Calculated properties

At the DFT-r2SCAN level, Pb5C4Ge (P3m1, #156) shows an electronic DOS in a window of about ±0.2 eV centered on the Fermi energy of 0.221 states/eV per atom.

According to DFT-PBEsol, TiTa2Nb2N5 (C2/m, #12) (under biaxial strain of +3% in the (010) plane) has an electronic DOS in a window of about ±0.2 eV centered on the Fermi energy of 0.368 states/eV per atom, an energy difference ΔE with respect to the unstrained lattice of 37.45 meV per atom and a mean in-plane stress (negative in compression) of 17.84 GPa.

At the SCAN level, NbMoC2 (Pmm2, #25) (under biaxial strain of -0.5% in the (001) plane) shows an electronic DOS in a window of about ±0.2 eV centered on the Fermi energy of 0.616 states/eV per atom, a mean magnitude of the group velocity on the Fermi surface of 3.667 10⁵ m/s, an energy difference ΔE with respect to the unstrained lattice of 1.122 meV per atom and a mean in-plane stress (negative in compression) of -3.509 GPa.

At the DFT-PBE level, Ti (Fm-3m, #225) shows an electronic DOS in a window of about ±0.2 eV centered on the Fermi energy of 1.737 states/eV per atom, a mean magnitude of the group velocity on the Fermi surface of 3.358 10⁵ m/s, a Voigt–Reuss–Hill shear modulus of 37.39 GPa, an E_Hill of 100.7 GPa, a total energy relative to the hexagonal close-packed (A3) phase of 57.47 meV per atom and a polycrystalline Poisson's ratio ν (Hill average) of 0.346. As measured, Ti (P63/mmc) has a shear modulus of 43 GPa (approximate), a Young's modulus of 110 GPa (approximate) and a Poisson's ratio of 0.322 (300 K).

According to SCAN, Cu2Co3Pt (Cmmm) has an electronic DOS in a window of about ±0.2 eV centered on the Fermi energy of 0.584 states/eV per atom, a spin polarization near EF of -53.54 % and a max. atomic spin moment ms of 1.991 μ_B.

According to DFT-PBEsol, LiTiPt2 (Fm-3m) has an electronic DOS in a window of about ±0.2 eV centered on the Fermi energy of 0.668 states/eV per atom and a mean magnitude of the group velocity on the Fermi surface of 5.215 10⁵ m/s.

According to r²SCAN+D4, CuS (P42/mmc, #131) has an electronic DOS in a window of about ±0.2 eV centered on the Fermi energy of 0.382 states/eV per atom and a mean magnitude of the group velocity on the Fermi surface of 6.342 10⁵ m/s.

At the DFT-PBEsol level, PtNiGe2 (Pmc21, #26) (-2% axial strain in the [001] direction) shows an electronic DOS in a window of about ±0.2 eV centered on the Fermi energy of 0.301 states/eV per atom, an energy difference ΔE with respect to the unstrained lattice of 2.829 meV per atom and a uniaxial stress (+ tensile, − compressive) of -3.013 GPa.

At the revTPSS level, TiTaSiGe (Pmmm, #47) shows an electronic DOS in a window of about ±0.2 eV centered on the Fermi energy of 0.509 states/eV per atom.

At the DFT-PBE level, NiAgCuAl (F-43m) shows an electronic DOS in a window of about ±0.2 eV centered on the Fermi energy of 0.439 states/eV per atom and a mean magnitude of the group velocity on the Fermi surface of 7.876 10⁵ m/s.

According to DFT-PBEsol, InBeAs (P63/mmc, #194) has an electronic DOS in a window of about ±0.2 eV centered on the Fermi energy of 0.226 states/eV per atom.

At the r²SCAN+D3(BJ) level, Sn7Si (Cm) (+0.75% biaxial strain in the (001) plane) shows an electronic DOS in a window of about ±0.2 eV centered on the Fermi energy of 0.045 states/eV per atom.

At the DFT (LDA) level, SrAg2Si2 (I4/mmm, #139) shows an electronic DOS in a window of about ±0.2 eV centered on the Fermi energy of 0.291 states/eV per atom.

At the DFT (LDA) level, BiSbO4 (P-4m2) (remark: doubtful) shows an electronic DOS in a window of about ±0.2 eV centered on the Fermi energy of 0.195 states/eV per atom.

According to DFT-PBE, AuGa3 (Amm2, #38) (under biaxial strain of +3% in the (001) plane) has an electronic DOS in a window of about ±0.2 eV centered on the Fermi energy of 0.368 states/eV per atom.

According to DFT-PBE, NiHgSi4 (P4/mmm) (at 6 GPa) has an electronic DOS in a window of about ±0.2 eV centered on the Fermi energy of 0.432 states/eV per atom.

According to DFT-r2SCAN, FePt2Ni (P4/mmm, #123) has an electronic DOS in a window of about ±0.2 eV centered on the Fermi energy of 0.576 states/eV per atom, a mean magnitude of the group velocity on the Fermi surface of 4.318 10⁵ m/s, a spin polarization near EF of -53.55 % and a max. atomic spin moment ms of 3.462 μ_B.

According to DFT-PBE, ZrTaSi2 (Pmmm) has an electronic DOS in a window of about ±0.2 eV centered on the Fermi energy of 0.528 states/eV per atom, a Voigt–Reuss–Hill shear modulus of 66.50 GPa, an E_Hill of 172.9 GPa, a polycrystalline Poisson's ratio ν (Hill average) of 0.300, a longitudinal sound velocity vl (polycrystalline) of 5.379 km s⁻¹ and a polycrystalline shear wave velocity of 2.876 km s⁻¹.

According to AM05, Al2NP (R-3m, #166) has an electronic DOS in a window of about ±0.2 eV centered on the Fermi energy of 0.205 states/eV per atom and a mean magnitude of the group velocity on the Fermi surface of 8.179 10⁵ m/s.

At the DFT-PBEsol level, hcp Mg shows an electronic DOS in a window of about ±0.2 eV centered on the Fermi energy of 0.404 states/eV per atom.

According to RPBE, NiAl5 (C2/m) has an electronic DOS in a window of about ±0.2 eV centered on the Fermi energy of 0.383 states/eV per atom.

According to DFT-PBE, a sheet of NbWTe4 has an electronic DOS in a window of about ±0.2 eV centered on the Fermi energy of 0.645 states/eV per atom.

At the DFT-PBE level, Ba2NbTiO6 (P4/mmm, #123) shows an electronic DOS in a window of about ±0.2 eV centered on the Fermi energy of 0.214 states/eV per atom, a Voigt–Reuss–Hill shear modulus of 100.1 GPa, an E_Hill of 249.6 GPa, a polycrystalline Poisson's ratio ν (Hill average) of 0.246, a longitudinal sound velocity vl (polycrystalline) of 6.881 km s⁻¹ and a polycrystalline shear wave velocity of 3.993 km s⁻¹.

According to DFT (LDA), SnTiN2 (R-3m, #166) has an electronic DOS in a window of about ±0.2 eV centered on the Fermi energy of 0.176 states/eV per atom and a mean magnitude of the group velocity on the Fermi surface of 2.732 10⁵ m/s.